Simulation summary

crystal  space group  system  theory  remark  result
β-Si3N4(0001) with 6.0 Si-H and 6.0 NH per nm²  -  reacted O3 (split into OH (with H from the slab, on Si), O (on Si) and O (on N)), at a coverage of 0.67/nm²  r²SCAN on r²SCAN+rVV10 geometries  other products may be lower  vacuum-level shift upon adsorption (vs. the adsorbate-free surface) 0.66 eV
ferroelectric o-phase (Pca21) HfO2 (001) layer between two grounded Mo (110) contacts  -  film of 8 cation layers, bcc Mo adopting the film's in-plane lattice, abrupt interfaces, one polarization domain, polarization with cubic fluorite as the zero, top-interface outermost cations each with 1/2 O less and 1/2 N more, P oriented toward the top interface  PBEsol with a finer k-mesh on r²SCAN+rVV10 geometries  not checked against measurements; includes any change in the interface's reconstruction  energy change from the stoichiometric interface (relative to O2 and N2 at 0 K, uncorrected) 1.93 eV per O replaced
wurtzite gallium mononitride  P63mc  gold at an interstitial site (Au_i), charge 0, spin 1/2, about C1 symmetry, nucleus: N with 3 Ga at 1.92 to 1.95 Å and 1 Au at 2.04 Å, 2.7 Å from the atom with the most spin  DFT-HSE06  -  ¹⁴N isotropic hyperfine coupling constant 32.5 MHz; axial part b of the ¹⁴N hyperfine interaction (A∥ = a_iso + 2b) 6.04 MHz; CQ(¹⁴N) 1.53 MHz; η 0.43; net spin within the atom's Voronoi cell 0.118 electrons; s-projected spin magnetization within the atom's PAW sphere 0.012 electrons
an extra Cl atom in amorphous Ru72B28  -  mean over cells  DFT-r2SCAN  not checked against measurements; a most stable site has a host atom moved to another place, and a lower one may have been missed; a site's energy may be too low, if the glass itself settled; a cell of the glass isn't fully settled; a learned potential made the glass  quantum zero-point correction to the solution energy at the preferred site from molecular Cl2 gas 0.04 eV
Mn-substituted ZnO in the layered hexagonal phase, kept flat, with Mn at 8.33% cation-site occupancy  -  relaxed lattice parameters and positions (zero stress), one Zn44Mn4O48 SQS, no configurational averaging  DFT (LDA)  the same calculation in HSE06 missed its lab check; a structure has almost no gap, so the k-mesh may be too coarse  theoretical band gap (counting any defect levels) 0.00 eV
amorphous HfO2 on single-layer WSe2  -  interstitial H (charge -1; 1.2 Å into the amorphous HfO2 from the interface; nearest its centre are H at 0.0 Å, Hf at 1.9 Å and O at 2.6 Å) in a stack  PBEsol on HSE06+D3(BJ) geometries  atoms' shifts narrowly missed their lab check; one small model of the interface  defect-induced initial-state O 1s CLS of a single atom at 3.5 Å from the centre of the defect -0.41 eV; defect-induced initial-state O 1s CLS of a single atom at 3.6 Å from the centre of the defect -0.32 eV; defect-induced initial-state O 1s CLS of a single atom at 3.8 Å from the centre of the defect -0.19 eV; defect-induced initial-state O 1s CLS of a single atom at 3.9 Å from the centre of the defect -0.20 eV; defect-induced Se 3d core-level binding energy shift (initial-state approximation, mean of 2 atoms at 4.0 Å from the defect centre) -0.12 eV; defect-induced initial-state Hf 4f CLS of a single atom at 4.0 Å from the centre of the defect -0.34 eV
stibnite Sb2S3  Pnma  interstitial P  DFT-HSE06  -  d_min(P–S), q = +5 1.98 Å; d_min(P–S), q = +3 2.05 Å; d_min(P–S), q = +1 2.07 Å; d_min(P–S), q = -1 2.03 Å; d_min(P–S), q = -3 2.06 Å
gaseous Al(NEt2)  -  name: (diethylamido)aluminium  binary-encounter-Bethe (BEB) theory on G0W0 levels//ωB97X-D3(BJ)  this method missed its lab check  peak electron-impact total ionization cross section (TICS) 18.1 Å²
reaction H2O* + O* → 2 OH* on Si-terminated TaSi2(10-12) precovered with 11.8 O per nm²  -  periodic surface cell of 1.53 square nanometres  RPBE//rev-vdW-DF2  the surface itself rearranges; the layer rearranges into a lower form than its reference; the layer has a lower arrangement that the search missed; the barrier may be too low, as DFT didn't follow the whole path  activation energy Ea (reference: reactants adsorbed separately) 0.75 eV; activation barrier for the back reaction starting from separately adsorbed products 2.40 eV
gas-phase reaction V(vinyl)Cl3 → VCl3 + vinyl  -  -  a collision-limit estimate on CCSD(T)//PBE0-D3(BJ)  not checked against measurements; the program warned about an electronic state  upper limit of log10 k∞ (k∞ in s⁻¹) at 200 °C -5.2; upper limit of log10 k∞ (k∞ in s⁻¹) at 300 °C -1.1; upper limit of log10 k∞ (k∞ in s⁻¹) at 400 °C 1.8
amorphous In-Zn oxide (In:Zn = 1:2)  -  In atom (bonded to 6 O at 2.10 to 2.31 Å), defect-free, quenched sample 5  HSE06 on r²SCAN geometries  such values missed their lab check, which had only other elements; a learned potential made the glass  ¹¹⁵In quadrupolar coupling constant C_Q -180 MHz
gas-phase protolysis Ru(C2H5)Cp(CO)2 + PH3 → Ru(C2H5)(PH2)(CO)2 + CpH  -  -  ωB97M-V//ωB97X-D3(BJ)  this method missed its lab check on activation energies; the saddle lies below the separated products  enthalpy barrier at 298 K with respect to the free reactants on the singlet potential energy surface 158.0 kJ/mol
amorphous In-Ga-Zn-O (In:Ga:Zn = 4:1:1)  -  Ga atom (bonded to 5 O; 2.64 Å from the defect) at an O vacancy holding one H (charge -1; as H on metal; the missing O was bonded to 3 In and 1 Zn; nearest metals In at 1.9 Å, Zn at 2.2 Å, In at 2.3 Å, In at 2.5 Å and Ga at 3.2 Å)  LAK on r²SCAN geometries  such values missed their lab check; a learned potential made the glass; it may ionize in a larger cell; metals trap two of the electrons, and in HSE06 such forms are almost never as stable as charge +1  NQCC C_Q for Ga-71 23.5 MHz
first intermediate on the neutral-water route for aqueous cleavage of the Si–O bond of Si(OH)2F–OSi(OH)3 (cluster model of SiO2)  -  6 further explicit waters, in pure water, associative path; at this point: adduct  ωB97M-V/SMD//B3LYP-D4  -  Si(central)–O(leaving) Wiberg index 0.69; net atomic charge of the silicon centre from intrinsic atomic orbitals 1.93 e; leaving O atom charge (IAO) -1.03 e
cubic elemental silicon  Fd-3m  beryllium interstitial at the extrinsic Frank partial, Burgers vector 1/3⟨111⟩, line along ⟨110⟩, fault plane (111), core structure: 5/7 ring, with every atom fourfold, one defect per 15.4 Å of line  HSE06 on r²SCAN geometries  the same calculation in r2SCAN missed its lab check  defect–dislocation binding energy at midgap EF, q = 0 at the core and q = +1 in the bulk, positive for attraction 1.23 eV; Eb to the dislocation (q = +2, Eb > 0 attractive) 0.90 eV; Eb to the dislocation (q = 0, Eb > 0 attractive) 1.55 eV
HfO2, tetragonal, S.G. P42/nmc, cation sites 3.12% Ba and 6.25% Ta  -  relaxed lattice parameters and positions (zero stress), one Hf29Ta2BaO64 SQS, no configurational averaging  r²SCAN+rVV10  not checked against measurements; the tetragonal cell is distorted, and is tetragonal only on average  VRH bulk modulus 232 GPa; modulus of rigidity (Hill average) 73 GPa